## the first transition state in the aqueous cleavage of the Si-N bond of Si(NHSiH3)(OSiH3)(OH)-NHSiH3 (a cluster model of silicon oxynitride) by water, 3 further explicit waters, in pure water, associative path; at this point: Si-O forms and 2 H transfers
ωB97M-V/SMD//B3LYP-D4 results
Si-N Wiberg bond order (bond to the leaving group): 0.68
central Si atomic charge (IAO): 1.77 e
IAO-derived partial atomic charge on the N being displaced: -1.16 e
Wiberg index of the developing Si···O bond: 0.51

## second transition state in the aqueous cleavage of the Si-N bond of Si(CH3)(OH)2-NHSiH3 (a cluster model of SiCN) by acid hydrolysis with H3O⁺, 3 further explicit waters, etchant at 1 mol/L, associative path; at this point: Si-N breaks and H transfer
ωB97M-V/SMD//B3LYP-D4 results
Si-N Wiberg bond order (bond to the leaving group): 0.35
central Si atomic charge (IAO): 1.76 e
IAO-derived partial atomic charge on the N being displaced: -0.94 e

## fourth intermediate in the aqueous cleavage of the Si-N bond of Si(NH2)2F-NHSiH3 (a cluster model of silicon nitride) by water (helped by NH4⁺), 3 further explicit waters, etchant at 1 mol/L, associative path; at this point: adduct
ωB97M-V/SMD//B3LYP-D4 results
Si-N Wiberg bond order (bond to the leaving group): 0.80
central Si atomic charge (IAO): 1.84 e
IAO-derived partial atomic charge on the N being displaced: -1.19 e
Si–O Wiberg index for the newly created bond: 0.75

## second transition state in the aqueous cleavage of the Si-N bond of Si(NH2)3-NHSiH3 (a cluster model of silicon nitride) by water (helped by NH4⁺), 3 further explicit waters, etchant at 1 mol/L, associative path; at this point: H transfer
ωB97M-V/SMD//B3LYP-D4 results
Si-N Wiberg bond order (bond to the leaving group): 0.72
central Si atomic charge (IAO): 1.72 e
IAO-derived partial atomic charge on the N being displaced: -1.16 e

## second Si–N cleavage intermediate of Si(NH2)F2-NHSiH3 (SiN_x cluster model) in water with HF2⁻ as the attacking species, 3 further explicit waters, etchant at 1 mol/L, associative path; at this point: adduct
ωB97M-V/SMD//B3LYP-D4 results
Si-N Wiberg bond order (bond to the leaving group): 0.44
central Si atomic charge (IAO): 1.95 e
IAO-derived partial atomic charge on the N being displaced: -0.96 e

## fourth transition state in the aqueous cleavage of the Si-N bond of Si(OH)3-NH2 (a cluster model of silicon nitride) by OH⁻, 4 further explicit waters, etchant at 1 mol/L, associative path; at this point: Si-N breaks
ωB97M-V/SMD//B3LYP-D4 results
Si-N Wiberg bond order (bond to the leaving group): 0.25
central Si atomic charge (IAO): 1.84 e
IAO-derived partial atomic charge on the N being displaced: -0.79 e

## first intermediate in the aqueous cleavage of the Si-N bond of SiF3-NHSiH3 (a cluster model of silicon nitride) by HF with HCl, 3 further explicit waters, etchant at 1 mol/L, its parts already together, associative path; at this point: adduct
ωB97M-V/SMD//B3LYP-D4 results
Si-N Wiberg bond order (bond to the leaving group): 0.72
central Si atomic charge (IAO): 2.01 e
IAO-derived partial atomic charge on the N being displaced: -1.17 e

## first transition state in the aqueous cleavage of the Si-N bond of Si(NH2)3-NHSiH3 (a cluster model of silicon nitride) by HF with H3O⁺, 3 further explicit waters, etchant at 1 mol/L, its parts already together, associative path; at this point: Si-F forms
ωB97M-V/SMD//B3LYP-D4 results
Si-N Wiberg bond order (bond to the leaving group): 0.90
central Si atomic charge (IAO): 1.79 e
IAO-derived partial atomic charge on the N being displaced: -1.16 e
Wiberg index of the developing Si···F bond: 0.12